As measured, VC (NaCl type, Fm-3m) has a band gap of 0 eV (a metal, no gap). When VC (space group No. 194) (starting model isostructural with NiAs) is calculated with LDA, the calculated band gap is 0.00 eV.
When Mn3Cd3O8 (space group No. 12) (uniaxial strain ε = +1.5% along [010]) is calculated with PBEsol (remark: doubtful), the density of states within about 0.4 eV of the Fermi level is 0.259 states/eV per atom and the spin polarisation near the Fermi level is 10.85 %.
We ran PBEsol on Fe3Co2 (space group Fmmm) and found that its net magnetic moment is 2.12 μB/atom.
We ran LDA on Sr3ZrTi2O9 (space group P-3m1) (+1.5% uniaxial strain along [0001]) and found that its lattice constant a is 5.544 Å, its lattice constant c is 6.943 Å, its density is 5.336 g/cm³, its mean distance to the nearest neighbour is 2.102 Å, its shortest distance from Sr to its first shell of neighbours is 2.737 Å and its longest distance from Sr to its first shell of neighbours is 2.924 Å.